DFT results

Calculations on a freestanding (001)-oriented monoclinic HfO<sub>2</sub> (P21/c) thin film with a thickness of 6 cation layers (double-sided NH<sub>3</sub> adsorption, 1 per side per 26 Å² cell) with r²SCAN+rVV10 (remark: not checked against measurements; sensitive to the arrangement of H) yield a mean cation Bader charge in cation layer 1 (counted from the face with the higher vacuum level) of 2.60 e, a mean cation Bader charge in cation layer 2 (counted from the face with the higher vacuum level) of 2.65 e, a mean cation Bader charge in cation layer 3 (counted from the face with the higher vacuum level) of 2.65 e, a mean cation Bader charge in cation layer 4 (counted from the face with the higher vacuum level) of 2.65 e, a mean cation Bader charge in cation layer 5 (counted from the face with the higher vacuum level) of 2.65 e and a mean cation Bader charge in cation layer 6 (counted from the face with the higher vacuum level) of 2.61 e. Calculations on a free-standing (001) film of 3 cation layers cut from rutile (P42/mnm) TiO2 (bare, held to its symmetry) with r²SCAN+rVV10 (remark: not checked against measurements; keeps its phase only while its symmetry is held) yield a mean cation Bader charge in cation layer 1 (counted from the surface, mean of both faces) of 2.22 e and a mean cation Bader charge in cation layer 2 (counted from the surface, mean of both faces) of 2.36 e. With r²SCAN+rVV10, we obtain for a freestanding (101)-oriented monoclinic ZrO<sub>2</sub> (P21/c) thin film with a thickness of 5 cation layers (pristine surface) (remark: not checked against measurements) a mean cation Bader charge in cation layer 1 (counted from the surface, mean of both faces) of 2.57 e, a mean cation Bader charge in cation layer 2 (counted from the surface, mean of both faces) of 2.66 e and a mean cation Bader charge in cation layer 3 (counted from the surface, mean of both faces) of 2.66 e. Calculations on a free-standing (111) slab of polar orthorhombic (Pca21) Hf<sub>0.5</sub>Zr<sub>0.5</sub>O<sub>2</sub> with 5 cation layers (polar axis c, Hf and Zr in alternate planes, at +1.5% biaxial strain, with 1 × (OH⁻ added on the positive face and H⁺ added on the negative face) per 47 Å² cell) with r²SCAN+rVV10 (remark: not checked against measurements) yield a mean cation Bader charge in cation layer 1 (counted from the polarization's positive face) of 2.65 e, a mean cation Bader charge in cation layer 2 (counted from the polarization's positive face) of 2.67 e, a mean cation Bader charge in cation layer 3 (counted from the polarization's positive face) of 2.68 e, a mean cation Bader charge in cation layer 4 (counted from the polarization's positive face) of 2.68 e and a mean cation Bader charge in cation layer 5 (counted from the polarization's positive face) of 2.65 e. With r²SCAN+rVV10, we obtain for an unsupported (01-12) slab of corundum-type α-Al<sub>2</sub>O<sub>3</sub> (space group R-3c) containing 8 cation layers (HF adsorbed on both surfaces at 1 per 24 Å² each, indexed to lattice parameters 4.8, 4.8 and 13.0 Å) (remark: not checked against measurements) a mean cation Bader charge in cation layer 1 (counted from the surface, mean of both faces) of 2.52 e, a mean cation Bader charge in cation layer 2 (counted from the surface, mean of both faces) of 2.52 e, a mean cation Bader charge in cation layer 3 (counted from the surface, mean of both faces) of 2.52 e and a mean cation Bader charge in cation layer 4 (counted from the surface, mean of both faces) of 2.52 e. With r²SCAN+rVV10, we obtain for a free-standing (100)-cut membrane of rutile-structured GeO<sub>2</sub> (P42/mnm) comprising 4 cationic layers (pristine surface) (remark: not checked against measurements) a mean cation Bader charge in cation layer 1 (counted from the surface, mean of both faces) of 2.45 e and a mean cation Bader charge in cation layer 2 (counted from the surface, mean of both faces) of 2.58 e.